Computed values

r2SCAN run on LiWF5 (P4/n) finished: ΔHf = -2.77 eV per atom
PBE run on Br₃Li₅Se (P3m1) finished: ΔHf = -1.45 eV per atom
r2SCAN run on B₄Mo₂Sc (Immm) finished: ΔHf = -0.71 eV per atom
r²SCANh run on BeWN2 (P63mc) finished: ΔHf = -0.91 eV per atom
HSE06 run on MnNaO₆Pd₂ (C2/m) finished: ΔHf = -0.96 eV per atom
PBE run on Co₃LuSi₂ (P6/mmm) finished: ΔHf = -0.70 eV per atom
r2SCAN run on AsRhTa (Pnma) finished: ΔHf = -0.51 eV per atom
r2SCAN run on AlBBaO₄ (R3c) finished: ΔHf = -3.09 eV per atom